DFT results

formula	symmetry	case	measured	functional	calculated band gap [eV]
Ca3N2	P-3m1	-	Ca3N2 (α, anti-bixbyite, Ia-3): band gap 1.55 eV	LDA	1.75
Sr₃Ga₂O₆	No. 139	-	-	LDA	1.33
AlB₂N₃	No. 36	at 4 gigapascals	-	GW (G0W0 from r2SCAN)	6.15
Ca₃Sb₂S₄Te₂	No. 166	-	-	HSE06	1.55
SrThBr₆	No. 148	-	-	B1WC	5.44
NbAgAu₃	No. 8	-	-	vdW-DF2	0.00
InAl₂NP₂	No. 44	-	-	MN15	3.16
LaTiN2	R-3m	-	-	WC	0.00
FeCd2Ag	P4/mmm	+1% biaxial strain in the (001) plane	-	HSE06	0.00
Cs₂HgI	No. 63	-	-	r2SCAN	0.00
Hg₂Pd₃	No. 12	in the Hg₂Ag₃ lattice	-	BEEF-vdW	0.00
Rb₂HgO₂	No. 139	(110)-plane biaxial strain: -3%	-	HSE06@PBE	3.59
GaBP₂	No. 160	(0001)-plane biaxial strain: +3%	-	LDA (VWN)	0.71
ZnGa₂Te₄	No. 166	-	ZnGa2Te4 (defect chalcopyrite, I-4): band gap 1.35 eV (298 K, structure assignment uncertain)	r2SCAN	0.26
NiAs-type MgSe	-	-	MgSe (zinc blende, F-43m): band gap 4.05 eV (300 K)	HSE12	3.64
Sn₂TaSe₄Te₂	No. 12	(001)-plane biaxial strain: +0.5%	-	HSE06+D3(BJ)	0.00
GaInAsSb	No. 156	(112̄0)-plane biaxial strain: +1.5%	-	TASK	0.00
Ti₂CSi	No. 194	(0001)-plane biaxial strain: +1%	-	HSE06	0.00
K₂SrSnTe₄	No. 121	-0.75% strain applied along the [100] axis	-	HSE06	1.72
Mg2Zn3O5	I4/mmm	+3% biaxial strain in the (001) plane, other dimensions held	Zn0.6Mg0.4O (alloy, wurtzite, P63mc): optical gap 4.35 eV (film, 298 K, direct-gap plot, excitonic edge, barrier layer, optical transmittance)	HSE06	3.05
LaFeF₆	No. 225	-	-	CAM-B3LYP	8.50
monoclinic BaCO₃	-	-	-	PBEsol+D3(BJ)	4.42
RuGe₂	No. 12	-0.5% strain applied along the [100] axis	-	PBEsol	0.00
AlSbF₆	No. 12	-	-	HSE06	5.96
AlGa₃P₃As	No. 6	-	-	PBEsol	1.15
AcSCl	F-43m	-0.5% biaxial strain in the (111) plane	-	HSE12	5.09
AuGeTe₄	No. 12	+2.4% equibiaxial strain in (010), other strain components zero	-	HSE06	0.00
TiPdGe	F-43m	-	-	PBE0	1.64
Ba₂NI	No. 194	at 0.5 gigapascals	-	HSE06	2.08
Ga₂BN₂P	No. 44	-1% strain applied along the [001] axis	-	HSE06	2.28
K₂PdO₂	No. 71	-	-	B3PW91	3.54
Mg₂Cd₂ZnSe₅	No. 119	-	-	HSE06	2.32